Calculated properties

compound; space group; system; theory; remark; result
carbon (C); Fd-3m; C vacancy adjacent to a S substitutional, net magnetization 1 μB (q = -1), 0 μB (q = -2); DD-r²SCAN; such barriers missed their lab check, and real ones can be far lower; "height of the crossing point above the initial-state minimum in the configuration coordinate diagram, electron capture at q = -1 0.63 eV; electron capture barrier from Marcus theory (initial charge state -1) 0.57 eV"
hafnon (hafnium(IV) silicate); -; La substituting for Hf, net magnetization 1 μB (q = 0), 0 μB (q = -1); HISS; "the carrier changes its orbital on the way; from an extrapolated curve; such barriers missed their lab check, and real ones can be far lower"; classical hole trapping barrier from configuration-coordinate potential energy curves, defect charge -1 before capture 0.06 eV
magnesium monoxide (MgO); Fm-3m; Nb substituting for Mg, net magnetization 0 μB (q = +3), 1 μB (q = +2); r2SCAN meta-GGA; "from an extrapolated curve; such barriers missed their lab check, and real ones can be far lower"; height of the crossing point above the initial-state minimum in the configuration coordinate diagram, electron capture at q = +3 1.48 eV
zinc blende indium monophosphide; -; Ta substituting for In, net magnetization 1 μB (q = +1), 2 μB (q = 0); HISS; such barriers missed their lab check, and real ones can be far lower; "height of the crossing point above the initial-state minimum in the configuration coordinate diagram, electron capture at q = +1 0.56 eV; electron capture barrier from Marcus theory (initial charge state +1) 0.53 eV; Marcus hole-capture barrier, q = 0 1.38 eV"
ordered Hf0.5Zr0.5O2; Pc; Cr substituting for Hf, net magnetization 3 μB (q = -1), 4 μB (q = -2); HISS; "the host also self-traps holes; such barriers missed their lab check, and real ones can be far lower"; "classical hole trapping barrier from configuration-coordinate potential energy curves, defect charge -2 before capture 2.28 eV; Marcus hole-capture barrier, q = -2 1.44 eV"
bixbyite indium sesquioxide; Ia-3; In vacancy adjacent to Ti substituting for In, In sites: CN = 6 to O, d_avg = 2.18 Å, and CN = 6 to O, d_avg = 2.19 Å, M = 1 μB (q = -1), 0 μB (q = -2), metastable at q = -1; HISS; "one charge is never the lowest (negative U); such barriers missed their lab check, and real ones can be far lower"; "height of the crossing point above the initial-state minimum in the configuration coordinate diagram, electron capture at q = -1 0.01 eV; electron capture barrier from Marcus theory (initial charge state -1) 0.01 eV"
diamond cubic elemental silicon; -; S substitutional adjacent to an Au substitutional, net magnetization 1 μB (q = 0), 0 μB (q = -1); HISS; such barriers missed their lab check, and real ones can be far lower; "height of the crossing point above the initial-state minimum in the configuration coordinate diagram, electron capture at q = 0 0.02 eV; electron capture barrier from Marcus theory (initial charge state 0) 0.01 eV; Marcus hole-capture barrier, q = -1 1.78 eV"
cubic boron nitride; -; Co substituting for B, net magnetization 2 μB (q = 0), 3 μB (q = -1); r2SCAN meta-GGA; "from an extrapolated curve; such barriers missed their lab check, and real ones can be far lower"; classical hole trapping barrier from configuration-coordinate potential energy curves, defect charge -1 before capture 1.35 eV
anatase titanium(IV) oxide; I41/amd; Ti vacancy, N↑ − N↓ equivalent to 1 μB at q = -1 and 0 μB at q = -2, higher-lying local minimum at q = -2; HSE06 hybrid DFT; "one charge is never the lowest (negative U); the host also self-traps holes; from an extrapolated curve; such barriers missed their lab check, and real ones can be far lower"; classical hole trapping barrier from configuration-coordinate potential energy curves, defect charge -2 before capture 0.12 eV
wurtzite GaN; P63mc; Ge on Ga's site next to Mn on Ga's site, net spin 3 μB at charge +2 and 4 μB at charge +1; DD-r²SCAN; "the pair isn't bound at some charges; from an extrapolated curve; such barriers missed their lab check, and real ones can be far lower"; "height of the crossing point above the initial-state minimum in the configuration coordinate diagram, electron capture at q = +2 1.96 eV; classical hole trapping barrier from configuration-coordinate potential energy curves, defect charge +1 before capture 0.00 eV"
zinc-blende GaP; F-43m; Sb on Ga's site, net spin 0 μB at charge 0 and 1 μB at charge -1; r2SCAN meta-GGA; "one charge would lose its carrier to a band; such barriers missed their lab check, and real ones can be far lower"; height of the crossing point above the initial-state minimum in the configuration coordinate diagram, electron capture at q = 0 0.08 eV
CuAu-type In0.5Ga0.5As; -; Fe substituting for Ga, net magnetization 5 μB (q = 0), 4 μB (q = -1); r2SCAN meta-GGA; "one charge would lose its carrier to a band; such barriers missed their lab check, and real ones can be far lower"; "height of the crossing point above the initial-state minimum in the configuration coordinate diagram, electron capture at q = 0 0.10 eV; electron capture barrier from Marcus theory (initial charge state 0) 0.10 eV; classical hole trapping barrier from configuration-coordinate potential energy curves, defect charge -1 before capture 0.44 eV; Marcus hole-capture barrier, q = -1 0.40 eV"
wurtzite aluminium nitride; -; Fe substituting for Al, net magnetization 5 μB (q = 0), 4 μB (q = -1); r2SCAN meta-GGA; such barriers missed their lab check, and real ones can be far lower; "height of the crossing point above the initial-state minimum in the configuration coordinate diagram, electron capture at q = 0 0.64 eV; electron capture barrier from Marcus theory (initial charge state 0) 0.56 eV; Marcus hole-capture barrier, q = -1 2.44 eV"
alpha-Al2O3; R-3c; vacancy of O next to a vacancy of O, net spin 1 μB at charge -1 and 0 μB at charge -2; HSE06 hybrid DFT; such barriers missed their lab check, and real ones can be far lower; "height of the crossing point above the initial-state minimum in the configuration coordinate diagram, electron capture at q = -1 0.05 eV; electron capture barrier from Marcus theory (initial charge state -1) 0.05 eV"
beta-trisilicon tetranitride; -; N vacancy adjacent to O substituting for N, N sites: CN = 3 to Si, d_avg = 1.73 Å, and CN = 3 to Si, d_avg = 1.74 Å, M = 1 μB (q = +1), 0 μB (q = 0); DD-r²SCAN; "one charge is never the lowest (negative U); such barriers missed their lab check, and real ones can be far lower"; "classical hole trapping barrier from configuration-coordinate potential energy curves, defect charge 0 before capture 0.48 eV; Marcus hole-capture barrier, q = 0 0.31 eV"
4H-carborundum; -; H interstitial adjacent to As substituting for Si, k-type Si site, M = 1 μB (q = +1), M = 0 μB (q = 0), metastable structure at q = 0; DD-r²SCAN; "one charge is never the lowest (negative U); such barriers missed their lab check, and real ones can be far lower"; "height of the crossing point above the initial-state minimum in the configuration coordinate diagram, electron capture at q = +1 1.10 eV; electron capture barrier from Marcus theory (initial charge state +1) 0.74 eV; classical hole trapping barrier from configuration-coordinate potential energy curves, defect charge 0 before capture 0.40 eV; Marcus hole-capture barrier, q = 0 0.32 eV"
baddeleyite (zirconium oxide); -; As substituting for O, 3-coordinate O site, mean O–Zr bond length 2.09 Å, spin-only moments 1 μB (charge 0) and 0 μB (charge -1); r2SCAN meta-GGA; "it has rearranged away from the named sites; one charge is never the lowest (negative U); the host also self-traps holes; from an extrapolated curve; such barriers missed their lab check, and real ones can be far lower"; classical hole trapping barrier from configuration-coordinate potential energy curves, defect charge -1 before capture 1.14 eV
cuprite (dicopper oxide); -; Cl substituting for O, N↑ − N↓ equivalent to 1 μB at q = 0 and 0 μB at q = -1, higher-lying local minimum at q = -1; HISS; "it has rearranged away from the named sites; one charge is never the lowest (negative U); such barriers missed their lab check, and real ones can be far lower"; "height of the crossing point above the initial-state minimum in the configuration coordinate diagram, electron capture at q = 0 0.36 eV; electron capture barrier from Marcus theory (initial charge state 0) 0.26 eV; Marcus hole-capture barrier, q = -1 1.68 eV"
beta-Ga2O3; C2/m; Se on O's site, on the O site with 4 Ga neighbours at a mean 2.01 Å, net spin 0 μB at charge +4 and 1 μB at charge +3, in a metastable form at charge +3; r2SCAN meta-GGA; "it has rearranged away from the named sites; one charge is never the lowest (negative U); an unsure charge correction; the host also self-traps holes; such barriers missed their lab check, and real ones can be far lower"; classical hole trapping barrier from configuration-coordinate potential energy curves, defect charge +3 before capture 0.05 eV
indium gallium zinc oxide (InGaZnO4); P2/m; In vacancy adjacent to Sn substituting for Ga, cations ordered, In site, first shell of 6 O with mean distance 2.19 Å, m_tot = 2 μB at q = +2 and 1 μB at q = +1; r2SCAN meta-GGA; "the same atoms are lower as another defect; one charge would lose its carrier to a band; from an extrapolated curve; such barriers missed their lab check, and real ones can be far lower"; "height of the crossing point above the initial-state minimum in the configuration coordinate diagram, electron capture at q = +2 0.61 eV; electron capture barrier from Marcus theory (initial charge state +2) 0.75 eV; classical hole trapping barrier from configuration-coordinate potential energy curves, defect charge +1 before capture 0.19 eV; Marcus hole-capture barrier, q = +1 0.20 eV"
zinc blende cadmium(II) telluride; F-43m; Mo substituting for Cd, net magnetization 2 μB (q = +2), 3 μB (q = +1); DD-r²SCAN; "from an extrapolated curve; such barriers missed their lab check, and real ones can be far lower"; "height of the crossing point above the initial-state minimum in the configuration coordinate diagram, electron capture at q = +2 0.74 eV; classical hole trapping barrier from configuration-coordinate potential energy curves, defect charge +1 before capture 0.02 eV"
zinc blende gallium monoarsenide; -; Cu substituting for Ga, net magnetization 1 μB (q = -1), 0 μB (q = -2); r2SCAN meta-GGA; such barriers missed their lab check, and real ones can be far lower; "height of the crossing point above the initial-state minimum in the configuration coordinate diagram, electron capture at q = -1 0.52 eV; electron capture barrier from Marcus theory (initial charge state -1) 0.69 eV; Marcus hole-capture barrier, q = -2 0.50 eV"
alpha-quartz silicon(IV) oxide; -; Na interstitial adjacent to Hf substituting for Si, net magnetization 1 μB (q = 0), 0 μB (q = -1); HISS; "one charge is never the lowest (negative U); a lower electronic state was found; one vibration describes it poorly; such barriers missed their lab check, and real ones can be far lower"; "height of the crossing point above the initial-state minimum in the configuration coordinate diagram, electron capture at q = 0 0.44 eV; electron capture barrier from Marcus theory (initial charge state 0) 0.07 eV; Marcus hole-capture barrier, q = -1 1.02 eV"
rutile tin(IV) oxide; -; Mo substituting for Sn, net magnetization 1 μB (q = +1), 2 μB (q = 0); r2SCAN meta-GGA; "one charge would lose its carrier to a band; such barriers missed their lab check, and real ones can be far lower"; "height of the crossing point above the initial-state minimum in the configuration coordinate diagram, electron capture at q = +1 0.32 eV; classical hole trapping barrier from configuration-coordinate potential energy curves, defect charge 0 before capture 0.54 eV"